Simulation summary

| Compound | Symmetry | Functional | Volume [Å³/atom] |
|---|---|---|---|
| AgAuIn2S4 | I-4 | PET-OMat-S (machine-learned potential) | 25.0 |